Computed values

Q: What does PBE0-D3(BJ)//ωB97X-D3(BJ) give for the gas-phase dissociation mmp → Me2CO + CH2OMe (parent molecule: 1-methoxy-2-methyl-2-propoxyl radical) (remark: not checked against measurements)?
A: The BDE at 0 K is 0.05 eV.

Q: What does RPBE//rev-vdW-DF2 give for an adlayer of SiH on Si-terminated PtSi(011) (axes b < a < c) (1.58 nm² cell) (remark: not checked against measurements)?
A: The mean formation energy per adsorbate at 12.0 per nm², against SiH$_{4}$(g) and H$_{2}$(g) is 0.07 eV.

Task: estimate the DFT (r2SCAN) result for interstitial H in amorphous In-Sn-Zn oxide (In:Sn:Zn = 3:1:2) (145-atom sample no. 1) (remark: a learned potential made the glass; not checked against measurements).
Answer: site-averaged energy over all O sites above the lowest-energy form found, q = +1 0.81 eV and σ$_{E}$ over all O sites, q = +1 0.37 eV

Q: What does r2SCAN ΔSCF on r2SCAN+rVV10 geometries give for an O atom (in C3H9AlNO; bonded to C and Al; accepting 2 H bonds from N) of the adsorbed product of the step N-AlMe(OiPr)* + NH3 → N-Al(NH2)(OiPr)* + CH4 (earlier: AlMe2(OiPr) monomer binds at N-H and loses Me as CH4) on AlN(10-10) with one NH$_{2}$ on each surface Al atom and one H on each surface N atom (θ = 1.08 nm⁻²) (remark: its lab check passed, but had no case like this; the product may have lower forms)?
A: The O 1s XPS binding energy referred to the vacuum level of the surface before adsorption and calibrated to a single measured peak is 535.37 eV.

Task: estimate the r2SCAN on HSE06 geometries result for the complex formed by silicon-site boron and copper at an interstitial site (B$_{\mathrm{Si}}$–Cu$_{\mathrm{i}}$) in alpha-quartz silica (charge -1, spin 1/2, about C2 symmetry, nucleus: O with 2 Si at 1.61 to 1.62 Å, 3.39 Å from the atom with the most spin, mean of 2 alike) (remark: this charge is never the stable one).
Answer: electric quadrupole interaction constant eQV_zz/h of O-17 -5.23 MHz and ∫(ρ↑ − ρ↓) dV over the atom's Voronoi cell 0.011 electrons

Q: What does LDA on r2SCAN+rVV10 geometries give for a slab model of the orthorhombic Pca21 Hf$_{0.5}$Zr$_{0.5}$O$_{2}$ (110) surface (free-standing, 8 cation layers) (c as the polar axis, Hf layers alternating with Zr layers, each surface carrying 3 adsorbed HF per 37 Å²) (remark: not checked against measurements; sensitive to the arrangement of H)?
A: The absolute electrostatic potential energy difference between the vacuum regions on either side of the slab is 0.01 eV.

Q: What does rev-vdW-DF2 give for the reaction CH3C(O)CHCHC(CC)CC* + O* → CH2C(O)CHCHC(CC)CC* + OH* on Ru(10-11) (remark: not checked against measurements)?
A: The ΔE of reaction with adsorbates at infinite separation is 0.08 eV.

Task: estimate the RPBE result for self-diffusion of Ag along the fcc Ag Σ5 (210)[001] symmetric tilt grain boundary (remark: the same calculation in r2SCAN missed its lab check).
Answer: Ag vacancy migration energy along [001] 0.29 eV and diffusion barrier of the Ag self-interstitial along [001] 0.18 eV